When the reaction RhO* → Rh* + O* on Rh(100) is calculated with rev-vdW-DF2, the Rh-O distance in the transition state (breaking bond) is 2.47 Å, the magnitude of the transition state's imaginary frequency (rigid slab) is 170 cm-1, the net Bader charge on the adsorbate in the transition state is -0.69 e and the zero-point correction to the forward barrier is -0.03 eV.